{"compound": "amorphous InGaZnO4 quenched at 270 K/ps", "system": "O atom (bonded to 1 In and 2 Ga; 3.48 Å from the defect) at interstitial H (charge +1; as a hydroxyl; nearest metals In at 2.7 Å, Zn at 2.8 Å, In at 2.8 Å, In at 3.1 Å and In at 3.1 Å)", "method": "r²SCAN", "remark": "such values missed their lab check; a learned potential made the glass; includes a lasting rearrangement of the glass", "¹⁷O C_Q [MHz]": 6.61, "EFG asymmetry parameter η": 0.31}